First-principles data

Task: estimate the r2SCAN+D3(BJ) result for Al substituting for Cd in Cd2SnBr6 (C2/m) (1 in 8) (remark: doubtful: a missing or small moment may come from starting with too little spin, or none).
Answer: calculated widest gap in the density of states around E$_{F}$ 1.454 eV and calculated E$_{gap}$ (HOMO-LUMO) 0.000 eV

Task: estimate the r2SCAN meta-GGA result for Zn$_{3}$MgSe$_{3}$Te(11$\bar{2}$0) (No. 160) (6.2 Å thick).
Answer: calculated energy gap 2.51 eV